DFT results

hexagonal ScRhTe(0001) surface [P6_3mc] by r2SCAN -> surface energy γ 0.91 J/m^2
trigonal Ba23HgSb8(BO3)8 [P3m1] by HSEsol -> V/N 24.0 Å^3/atom
triclinic NiMo3F20 [P-1] by r2SCAN+U+rVV10 -> enthalpy of formation -2.47 eV per atom
MgZn3S4 [P-43m] by r2SCAN+rVV10 -> mass density 3.60 g cm⁻³, formation energy ΔEcp relative to the most competing phases 27 meV per atom, atomisation energy per atom 3.52 eV per atom
tetragonal Mo31Rh5Al4 [P4/mmm] by r2SCAN -> V/N 15.2 Å^3/atom
orthorhombic Ce2Ni4Al3(111) surface [Cmce], spin polarization neglected by r2SCAN -> surface energy γ 1.49 J/m^2
rhombohedral Ba2PbB6O12 [R-3] by r2SCAN -> V/N 13.4 Å^3/atom
cubic Fe3Te4(111) surface [Fd-3m], slab: large by r2SCAN -> H adsorption energy (r2SCAN) 0.47 eV